Within DFT (r2SCAN), Cu2 In1 O4 Sc1 (P-3m1) (biaxial ε_∥ = +1.5%, (0001) plane) is found to have a volume per atom of 13.6 A^3/atom.